compound; symmetry; system; functional; remark; result
AlN; -; (Mg_Al–Sc_Al) defect complex, charge 0, spin 1/2, about Cs symmetry, nucleus: N with 3 Al at 1.90 to 1.91 Å and 1 Mg at 2.21 Å, with the most spin; HSE; -; "isotropic ¹⁴N hyperfine coupling a 16.7 MHz; axial ¹⁴N hyperfine coupling b (A∥ = a + 2b) 30.7 MHz; quadrupole coupling eQVzz/h of ¹⁴N 5.03 MHz; field-gradient asymmetry η 0.02; net spin on the atom (in its Voronoi cell) 0.644 electrons; net s spin on the atom (in its PAW sphere) 0.014 electrons"
the reaction N2H4* → 2 NH2* on Rh(111) precovered with 3.0 PF3 per nm²; -; 1.01 nm² cell; harmonic transition-state theory on r2SCAN+rVV10//rev-vdW-DF2; "the same calculation in rev-vdW-DF2 missed its lab check on clean surfaces' barriers; the slab's lower magnetic state isn't used"; "log10 of the forward rate constant in s⁻¹ (200 °C) 8.1; log10 of the forward rate constant in s⁻¹ (300 °C) 9.0; log10 of the forward rate constant in s⁻¹ (400 °C) 9.7; log10 of the backward rate constant in s⁻¹ (300 °C, per site at unit coverages) -3.0"
an extra Mo atom in amorphous TiSi2O6; -; charge 0, mean over cells' lowest sites; r²SCAN; "not checked against measurements; a learned potential made the glass; charge or spin leaves the guest in some cells; an electronic state is unsure"; "solution energy (against bulk Mo) 2.65 eV; solution energy (against a free Mo atom) -2.97 eV"
lone Ru adatom on the Mn-alloyed Ta(110) surface, with Mn in 25% of top-layer sites; -; -; r2SCAN+rVV10; "not checked against measurements; a lower route may have been missed; the program warned about an electronic state; the clean slab's structure differs between functionals; the added element's arrangement is assumed"; barrier for exchange with a surface atom 0.982 eV
gaseous As(NEtMe)2(OH); -; name: bis(ethylmethylamino)(hydroxy)arsine; ωB97M-V without VV10//ωB97X-D3(BJ); -; dipole moment 1.90 D
amorphous In-Ga-Zn oxide (In:Ga:Zn = 2:3:1); -; Zn atom (bonded to 4 O at 1.91 to 1.99 Å), defect-free, quenched sample 4; r2SCAN with semicore states; "such values missed their lab check; a learned potential made the glass"; quadrupole coupling C_Q of ⁶⁷Zn 5.3 MHz
PtSi; Pnma; structure type MnP, lattice parameters b < a < c, [010] tensile test under uniaxial stress conditions; RPBE; "the same calculation in r2SCAN missed its lab check; in r2SCAN the structure is unstable, or nearly so, even before it's strained; earlier instabilities weren't tested"; ideal tensile strength (first peak of the true stress) 16.1 GPa
amorphous SiOₓ with x = 1.5 (modelled as Si44O66); -; reaction Si-O + NH3 → Si-NH2 + H-O of one molecule with one Si-O bond, at one 1.64 Å bond picked for a low transition state, with the attacked Si bonded to 3 O and 1 Si, and the leaving O to 2 Si at an angle of 141° to the bond; r2SCAN+rVV10; "barely checked against measurements; the glass is a bond-switching model; probably about 0.2 eV too low, to judge by coupled cluster on molecules"; "transition-state energy (relative to the free gas and the empty glass) 0.53 eV; activation barrier (from the molecule's lowest state beside the bond) 1.04 eV"
amorphous indium-zinc oxide (5:1 In:Zn); -; "O atom (bonded to 2 In and 1 Zn; to 3 In and 1 Zn without the defect; 3.16 Å from the defect) at interstitial H (charge -1; as H on metal; nearest metals In at 1.8 Å, Zn at 1.9 Å, In at 2.8 Å, Zn at 2.9 Å and In at 2.9 Å)"; LAK on r2SCAN geometries; "such values missed their lab check; a learned potential made the glass; usually not the lowest form at this charge"; quadrupole coupling C_Q of ¹⁷O 3.26 MHz
Ge; -; (Bi_Ge–V_Ge) defect complex, at the measured lattice, charge -2, spin 1/2, about Cs symmetry, nucleus: Ge with 3 Ge at 2.44 to 2.45 Å and 1 Bi at 2.73 Å, 4.62 Å from the atom with the most spin, mean of 2 alike; DD-PBE0 on HSE06 geometries; "probably depends on the cell's size; sensitive to the k-mesh"; net spin on the atom (in its Voronoi cell) 0.019 electrons
reaction Al(CH3CH(CH2)CH3)3* → Al(CH3CH(CH2)CH3)2* + CH3CH(CH2)CH3* on Al-terminated RuAl(100) precovered with 1.9 CH3CH(CH2)CH3 per nm²; -; surface cell area 1.61 nm²; r2SCAN+rVV10//rev-vdW-DF2; "the same calculation in rev-vdW-DF2 missed its lab check on clean surfaces' barriers; the clean surface was searched harder than the layer"; energy of the transition state less that on the clean surface, both relative to the gas -0.08 eV
unpassivated Cu(111) surface; -; reaction RuO4 → RuO3* + O* (dissociative adsorption), 0.88 nm² surface cell; RPBE//r2SCAN+rVV10; "r2SCAN+rVV10 missed its lab check on barriers; a higher saddle may lie on the way; a structure isn't fully relaxed; the saddle covers only a later part of the step; the saddle covers only part of the step"; reverse barrier 0.20 eV
solid Ga(C8H13O3)3 (C8H13O3 has SMILES CC([O-])=CC(=O)OC(C)(C)C); -; P21/c molecular solid, 4 f.u. in each primitive cell, hypothetical packing borrowed from the analogous aluminum compound; r2SCAN+rVV10//rev-vdW-DF2; the same calculation in rev-vdW-DF2 missed its lab check on differences between like compounds; "static sublimation energy (no vibrations) 168.9 kJ/mol; sublimation enthalpy at 298 K (estimated as the static energy minus 2RT) 164.0 kJ/mol"
β-Ga2O3; -; vanadium substituting for Ga, octahedrally coordinated Ga site, q = +2, defect density 1e20 cm⁻³, without phonon-carrier scattering; r2SCAN + T-matrix and Boltzmann transport; "this method missed its lab check on dopants that give free carriers; the defect's scattering is probably a little low; the change in the bonds probably reaches beyond the atoms calculated"; "mean phonon-defect scattering rate (1.5 THz) 4.7 ns⁻¹; mean phonon-defect scattering rate (2 THz) 20 ns⁻¹; mean phonon-defect scattering rate (3 THz) 100 ns⁻¹; mean phonon-defect scattering rate (4 THz) 83 ns⁻¹; mean phonon-defect scattering rate (6 THz) 73 ns⁻¹"
gas-phase dissociation PdCl2(cod) → PdCl2 + cod; -; cod: 1,5-cyclooctadiene; PBE0-D3(BJ)//ωB97X-D3(BJ); not checked against measurements; bond dissociation energy at 0 K 2.69 eV
gas-phase dissociation AlMe3(py) → AlMe2(py) + CH3; -; py: pyridine; CCSD(T)//ωB97X-D3(BJ); not checked against measurements; bond dissociation energy at 0 K 3.16 eV
Mg at the coincidence heterointerface of Ir(111) on Si-terminated 3C-SiC(111); -; 1 solute per 0.77 nm², 4:3 surface unit cell match, twist angle 30°, SiC strain 1.9% and 1.9%; RPBE; "the same calculation in r2SCAN missed its lab check; an idealized interface, with no sites tried inside the SiC; the conductor would break within itself first"; Rice-Wang change in the work of separation per solute atom (negative if embrittling) (solute on the Ir fracture surface) -0.04 eV
amorphous indium-gallium oxide (3:1 In:Ga); -; "In atom (bonded to 5 O; 2.88 Å from the defect) at interstitial H (charge +1; as a hydroxyl; nearest metals In at 2.5 Å, In at 2.7 Å, In at 2.9 Å, In at 3.0 Å and In at 3.1 Å)"; LAK on r2SCAN geometries; "such values missed their lab check, which had only other elements; a learned potential made the glass"; quadrupole coupling C_Q of ¹¹⁵In 143 MHz
Co/Si-terminated CoSi(100) precovered with 1.9 (EtCp) per nm², with SiH3N(CH3)2 adsorbed; -; surface cell area 1.56 nm²; RPBE//rev-vdW-DF2; "the same calculation in rev-vdW-DF2 missed its lab check on clean surfaces; an adsorbed state may be short-lived; it may split as it lands"; adsorption energy (negative if bound) -0.04 eV
rutile SnO2; -; point defect Cd_Sn, net magnetization 1 μB (q = -1), 0 μB (q = -2); r²SCAN; "from an extrapolated curve; such barriers missed their lab check, and real ones can be far lower"; classical capture barrier from the configuration-coordinate curves (hole capture at charge -2) 0.07 eV
α-In2Se3-type monolayer of In2SeTe2 (Se-In-Te-In-Te from the bottom); -; coherent reversal path at constant lattice, polar (tetrahedral site at bottom) form; r2SCAN+rVV10; "not checked against measurements; rough, as the gap is nearly or fully closed"; "switching barrier (from the polar form) 40.44 meV per 5-atom cell; switching barrier (back from the reversed form) 27.17 meV per 5-atom cell"
rhombohedral Bi2Se3; R-3m; Li on Bi's site; r2SCAN+rVV10 with HSE06 band edges; this method missed its lab check; "highest stable charge 0.00 e; lowest stable charge -2 e"
anatase (TiO2); -; migration of the Be interstitial, path: the lowest for long-range travel, charge +2; HSE; not checked against measurements; "lowest principal value of the saddle's elastic dipole less the ground state's orientation average (positive if it expands the crystal) -2.8 eV; middle principal value of the saddle's elastic dipole less the ground state's orientation average (positive if it expands the crystal) 3.1 eV; highest principal value of the saddle's elastic dipole less the ground state's orientation average (positive if it expands the crystal) 7.3 eV"
clean Mo(110) single-crystal surface; -; ordered monolayer of the sulfonic acid C10H5F17O3S (R-SO3H → RSO3* + ½ H2, R = 1H,1H,2H,2H-perfluorodecyl); rev-vdW-DF2; "not checked against measurements; a small difference, which magnifies errors"; "reaction energy per added molecule (on going from 2.38 to 2.86 per nm², negative if favourable) -3.2 eV; reaction energy per added molecule (on going from 2.86 to 3.58 per nm², negative if favourable) -3.3 eV"